| crystal | symmetry | system | method | remark | result |
|---|---|---|---|---|---|
| tetragonal molybdenum disilicide | - | In_Si | PBEsol | not checked against measurements | P_min, lowest principal value of the elastic dipole tensor Pij (P > 0 for expansion) 9.1 eV; P2, elastic dipole tensor eigenvalue with P1 ≤ P2 ≤ P3 (positive for expansion) 9.1 eV; largest eigenvalue of the defect force-dipole tensor (positive when the defect expands the lattice) 18.1 eV |
| MnP-type nickel monosilicide | - | Ge_Ni | r2SCAN | not checked against measurements | P_min, lowest principal value of the elastic dipole tensor Pij (P > 0 for expansion) 7.5 eV; P2, elastic dipole tensor eigenvalue with P1 ≤ P2 ≤ P3 (positive for expansion) 10.6 eV; largest eigenvalue of the defect force-dipole tensor (positive when the defect expands the lattice) 15.1 eV |
| 4H-silicon carbide | - | v_Si–N_C pair, in its lowest form at each charge | DD-r²SCAN | not checked against measurements | minimum principal component of the elastic dipole tensor, charge state -2, Fermi level at the valence band maximum (positive for expansion) -4.6 eV; middle principal elastic dipole moment at charge -2, Fermi level at VBM (sign convention: positive expands the crystal) 2.7 eV; largest principal value of the elastic dipole tensor in charge state -2 with the Fermi level at the VBM (positive for lattice expansion) 6.8 eV |
| ferroelectric orthorhombic hafnia | - | v_O–C_O pair, in its lowest form at each charge | HSE06 | not checked against measurements | algebraically smallest eigenvalue of Pij, the elastic dipole tensor, in the 0 charge state (positive if the crystal expands) -4.7 eV; second-largest principal component of the elastic dipole tensor for charge state 0 (positive if the defect expands the lattice) 9.1 eV; P1 in the 0 charge state (elastic dipole principal values ordered P1 ≥ P2 ≥ P3, positive for dilatation of the crystal) 15.0 eV |
| hcp Co | P63/mmc | Ge on Co's site | RPBE | this method missed its lab check | P_min, lowest principal value of the elastic dipole tensor Pij (P > 0 for expansion) 2.7 eV; P2, elastic dipole tensor eigenvalue with P1 ≤ P2 ≤ P3 (positive for expansion) 2.7 eV; largest eigenvalue of the defect force-dipole tensor (positive when the defect expands the lattice) 2.8 eV |
| InGaZnO4 (IGZO) | P2/m, #10 | substitutional vanadium on the Ga site, with its cations ordered, in its lowest form at each charge | HSE06 | the supercell may bias an open shell's anisotropy; not checked against measurements | algebraically smallest eigenvalue of Pij, the elastic dipole tensor, in the 0 charge state (positive if the crystal expands) 1.3 eV; second-largest principal component of the elastic dipole tensor for charge state 0 (positive if the defect expands the lattice) 1.8 eV; P1 in the 0 charge state (elastic dipole principal values ordered P1 ≥ P2 ≥ P3, positive for dilatation of the crystal) 2.4 eV |
| HfZrO4 | Pc | Al on Zr's site next to C on O's site, an ordered alloy, in its lowest form at each charge | r2SCAN | the pair may not be bound; not checked against measurements | minimum principal component of the elastic dipole tensor, charge state -3, Fermi level at the valence band maximum (positive for expansion) 0.6 eV; middle principal elastic dipole moment at charge -3, Fermi level at VBM (sign convention: positive expands the crystal) 9.6 eV; largest principal value of the elastic dipole tensor in charge state -3 with the Fermi level at the VBM (positive for lattice expansion) 19.9 eV |
| beta-gallium(III) oxide | C2/m, #12 | v_O–v_Ga pair, in its lowest form at each charge | HSE06 | the supercell may bias an open shell's anisotropy; not checked against measurements | algebraically smallest eigenvalue of Pij, the elastic dipole tensor, in the 0 charge state (positive if the crystal expands) -9.2 eV; second-largest principal component of the elastic dipole tensor for charge state 0 (positive if the defect expands the lattice) -5.7 eV; P1 in the 0 charge state (elastic dipole principal values ordered P1 ≥ P2 ≥ P3, positive for dilatation of the crystal) 3.1 eV |
| baddeleyite (zirconium dioxide) | - | Cu_Zr, in its lowest form at each charge | DD-r²SCAN | not checked against measurements | minimum principal component of the elastic dipole tensor, charge state -3, Fermi level at the valence band maximum (positive for expansion) 4.3 eV; middle principal elastic dipole moment at charge -3, Fermi level at VBM (sign convention: positive expands the crystal) 7.1 eV; largest principal value of the elastic dipole tensor in charge state -3 with the Fermi level at the VBM (positive for lattice expansion) 18.2 eV |
| zinc-blende SiGe | F-43m, #216 | Hg_Si, an ordered alloy, in its lowest form at each charge | DD-r²SCAN | not checked against measurements | minimum principal component of the elastic dipole tensor, charge state -1, Fermi level at the valence band maximum (positive for expansion) 0.7 eV; middle principal elastic dipole moment at charge -1, Fermi level at VBM (sign convention: positive expands the crystal) 8.5 eV; largest principal value of the elastic dipole tensor in charge state -1 with the Fermi level at the VBM (positive for lattice expansion) 8.5 eV |
| β-silicon nitride | - | Ge_i, in the lowest form on its migration path | PBEsol | not checked against measurements | algebraically smallest eigenvalue of Pij, the elastic dipole tensor, in the 0 charge state (positive if the crystal expands) 3.9 eV; second-largest principal component of the elastic dipole tensor for charge state 0 (positive if the defect expands the lattice) 8.0 eV; P1 in the 0 charge state (elastic dipole principal values ordered P1 ≥ P2 ≥ P3, positive for dilatation of the crystal) 8.0 eV |
| bixbyite In2O3 | Ia-3 | Al on In's site next to interstitial H, in its lowest form at each charge | DD-r²SCAN | not checked against measurements | minimum principal component of the elastic dipole tensor, charge state +1, Fermi level at the valence band maximum (positive for expansion) -11.1 eV; middle principal elastic dipole moment at charge +1, Fermi level at VBM (sign convention: positive expands the crystal) -9.5 eV; largest principal value of the elastic dipole tensor in charge state +1 with the Fermi level at the VBM (positive for lattice expansion) -7.0 eV |
| B20 cobalt monosilicide | - | Ni_Co | PBEsol | not checked against measurements | P_min, lowest principal value of the elastic dipole tensor Pij (P > 0 for expansion) 0.6 eV; P2, elastic dipole tensor eigenvalue with P1 ≤ P2 ≤ P3 (positive for expansion) 0.6 eV; largest eigenvalue of the defect force-dipole tensor (positive when the defect expands the lattice) 1.5 eV |
| hcp Ru | P63/mmc | vanadium (V, which isn't a vacancy) on Ru's site | r2SCAN | the same calculation in PBEsol missed its lab check | P_min, lowest principal value of the elastic dipole tensor Pij (P > 0 for expansion) -1.1 eV; P2, elastic dipole tensor eigenvalue with P1 ≤ P2 ≤ P3 (positive for expansion) -1.1 eV; largest eigenvalue of the defect force-dipole tensor (positive when the defect expands the lattice) -0.3 eV |
| α-quartz silicon dioxide | P3221, #154 | F_i, in its lowest form at each charge | DD-r²SCAN | the supercell may bias an open shell's anisotropy; not checked against measurements | algebraically smallest eigenvalue of Pij, the elastic dipole tensor, in the 0 charge state (positive if the crystal expands) 2.8 eV; second-largest principal component of the elastic dipole tensor for charge state 0 (positive if the defect expands the lattice) 6.1 eV; P1 in the 0 charge state (elastic dipole principal values ordered P1 ≥ P2 ≥ P3, positive for dilatation of the crystal) 10.1 eV |
| bcc molybdenum | - | v_Mo–Ti_Mo pair, in the lowest form on its migration path | PBEsol | a rival form or path lies close; this method missed its lab check | P_min, lowest principal value of the elastic dipole tensor Pij (P > 0 for expansion) -10.8 eV; P2, elastic dipole tensor eigenvalue with P1 ≤ P2 ≤ P3 (positive for expansion) -10.6 eV; largest eigenvalue of the defect force-dipole tensor (positive when the defect expands the lattice) -10.4 eV |
| rutile germania | - | Cu_Ge, in its lowest form at each charge | HSE06 | the supercell may bias an open shell's anisotropy; not checked against measurements | minimum principal component of the elastic dipole tensor, charge state -2, Fermi level at the valence band maximum (positive for expansion) 6.1 eV; middle principal elastic dipole moment at charge -2, Fermi level at VBM (sign convention: positive expands the crystal) 11.0 eV; largest principal value of the elastic dipole tensor in charge state -2 with the Fermi level at the VBM (positive for lattice expansion) 20.3 eV |
| Si2N2O | Cmc21 | interstitial Mg, in the lowest form on its migration path | PBEsol | not checked against measurements | minimum principal component of the elastic dipole tensor, charge state +2, Fermi level at the valence band maximum (positive for expansion) -11.9 eV; middle principal elastic dipole moment at charge +2, Fermi level at VBM (sign convention: positive expands the crystal) -11.3 eV; largest principal value of the elastic dipole tensor in charge state +2 with the Fermi level at the VBM (positive for lattice expansion) -9.4 eV |
| wurtzite zinc(II) oxide | P63mc, #186 | Na_Zn–F_O pair, in its lowest form at each charge | r2SCAN | not checked against measurements | algebraically smallest eigenvalue of Pij, the elastic dipole tensor, in the 0 charge state (positive if the crystal expands) 6.2 eV; second-largest principal component of the elastic dipole tensor for charge state 0 (positive if the defect expands the lattice) 7.3 eV; P1 in the 0 charge state (elastic dipole principal values ordered P1 ≥ P2 ≥ P3, positive for dilatation of the crystal) 7.9 eV |
| zircon-type ZrSiO4 | - | v_Zr, in its lowest form at each charge | r2SCAN | a doubtful state; not checked against measurements | minimum principal component of the elastic dipole tensor, charge state -4, Fermi level at the valence band maximum (positive for expansion) 16.1 eV; middle principal elastic dipole moment at charge -4, Fermi level at VBM (sign convention: positive expands the crystal) 16.1 eV; largest principal value of the elastic dipole tensor in charge state -4 with the Fermi level at the VBM (positive for lattice expansion) 26.6 eV |
| Ag | Fm-3m | Ru on Ag's site next to a vacancy of Ag, in the lowest form on its migration path | RPBE | a rival form or path lies close; the same calculation in PBEsol missed its lab check | P_min, lowest principal value of the elastic dipole tensor Pij (P > 0 for expansion) -4.5 eV; P2, elastic dipole tensor eigenvalue with P1 ≤ P2 ≤ P3 (positive for expansion) -4.3 eV; largest eigenvalue of the defect force-dipole tensor (positive when the defect expands the lattice) -4.3 eV |
| Ta (tantalum metal) | Im-3m, #229 | v_Ta–Cu_Ta pair, in the lowest form on its migration path | RPBE | the same calculation in PBEsol missed its lab check | P_min, lowest principal value of the elastic dipole tensor Pij (P > 0 for expansion) -16.3 eV; P2, elastic dipole tensor eigenvalue with P1 ≤ P2 ≤ P3 (positive for expansion) -16.3 eV; largest eigenvalue of the defect force-dipole tensor (positive when the defect expands the lattice) -15.6 eV |
| wurtzite gallium(III) nitride | P63mc, #186 | H_i–O_N pair, in its lowest form at each charge | DD-r²SCAN | the pair may not be bound; not checked against measurements | minimum principal component of the elastic dipole tensor, charge state +2, Fermi level at the valence band maximum (positive for expansion) 3.0 eV; middle principal elastic dipole moment at charge +2, Fermi level at VBM (sign convention: positive expands the crystal) 6.3 eV; largest principal value of the elastic dipole tensor in charge state +2 with the Fermi level at the VBM (positive for lattice expansion) 10.8 eV |
| MgO | Fm-3m | B on Mg's site, in its lowest form at each charge | r2SCAN | the supercell may bias an open shell's anisotropy; not checked against measurements | algebraically smallest eigenvalue of Pij, the elastic dipole tensor, in the 0 charge state (positive if the crystal expands) -0.5 eV; second-largest principal component of the elastic dipole tensor for charge state 0 (positive if the defect expands the lattice) -0.5 eV; P1 in the 0 charge state (elastic dipole principal values ordered P1 ≥ P2 ≥ P3, positive for dilatation of the crystal) 8.5 eV |
| fcc copper | - | v_Cu–Au_Cu pair, in the lowest form on its migration path | r2SCAN | a rival form or path lies close; the same calculation in PBEsol missed its lab check | P_min, lowest principal value of the elastic dipole tensor Pij (P > 0 for expansion) 1.6 eV; P2, elastic dipole tensor eigenvalue with P1 ≤ P2 ≤ P3 (positive for expansion) 3.2 eV; largest eigenvalue of the defect force-dipole tensor (positive when the defect expands the lattice) 3.5 eV |
| diamond cubic Si | Fd-3m | C on Si's site next to interstitial Cl, in its lowest form at each charge | DD-r²SCAN | - | minimum principal component of the elastic dipole tensor, charge state +1, Fermi level at the valence band maximum (positive for expansion) -10.4 eV; middle principal elastic dipole moment at charge +1, Fermi level at VBM (sign convention: positive expands the crystal) -9.2 eV; largest principal value of the elastic dipole tensor in charge state +1 with the Fermi level at the VBM (positive for lattice expansion) 12.9 eV |
| CuAu-type GaInAs2 | - | v_In, an ordered alloy, in its lowest form at each charge | HSE06 | not checked against measurements | algebraically smallest eigenvalue of Pij, the elastic dipole tensor, in the 0 charge state (positive if the crystal expands) -9.2 eV; second-largest principal component of the elastic dipole tensor for charge state 0 (positive if the defect expands the lattice) -8.3 eV; P1 in the 0 charge state (elastic dipole principal values ordered P1 ≥ P2 ≥ P3, positive for dilatation of the crystal) -2.8 eV |
| zinc-blende GaAs | F-43m | O on As's site next to a vacancy of Ga, in its lowest form at each charge | DD-r²SCAN | - | minimum principal component of the elastic dipole tensor, charge state -1, Fermi level at the valence band maximum (positive for expansion) -20.6 eV; middle principal elastic dipole moment at charge -1, Fermi level at VBM (sign convention: positive expands the crystal) -15.3 eV; largest principal value of the elastic dipole tensor in charge state -1 with the Fermi level at the VBM (positive for lattice expansion) -5.5 eV |
| A-type lanthana | - | C_O, in its lowest form at each charge | r2SCAN | not checked against measurements | minimum principal component of the elastic dipole tensor, charge state -2, Fermi level at the valence band maximum (positive for expansion) 7.3 eV; middle principal elastic dipole moment at charge -2, Fermi level at VBM (sign convention: positive expands the crystal) 10.6 eV; largest principal value of the elastic dipole tensor in charge state -2 with the Fermi level at the VBM (positive for lattice expansion) 10.6 eV |
| hcp titanium | - | Al_Ti | PBEsol | this method missed its lab check | P_min, lowest principal value of the elastic dipole tensor Pij (P > 0 for expansion) -1.7 eV; P2, elastic dipole tensor eigenvalue with P1 ≤ P2 ≤ P3 (positive for expansion) -1.7 eV; largest eigenvalue of the defect force-dipole tensor (positive when the defect expands the lattice) -0.8 eV |
| α-aluminum oxide | - | Ca_Al, in its lowest form at each charge | r2SCAN | the supercell may bias an open shell's anisotropy; not checked against measurements | algebraically smallest eigenvalue of Pij, the elastic dipole tensor, in the 0 charge state (positive if the crystal expands) 16.2 eV; second-largest principal component of the elastic dipole tensor for charge state 0 (positive if the defect expands the lattice) 20.0 eV; P1 in the 0 charge state (elastic dipole principal values ordered P1 ≥ P2 ≥ P3, positive for dilatation of the crystal) 23.5 eV |
| cubic Sc2O3 | Ia-3 | vacancy of O next to a vacancy of O, in its lowest form at each charge | HSE06 | not checked against measurements | algebraically smallest eigenvalue of Pij, the elastic dipole tensor, in the 0 charge state (positive if the crystal expands) -1.1 eV; second-largest principal component of the elastic dipole tensor for charge state 0 (positive if the defect expands the lattice) -0.5 eV; P1 in the 0 charge state (elastic dipole principal values ordered P1 ≥ P2 ≥ P3, positive for dilatation of the crystal) 1.5 eV |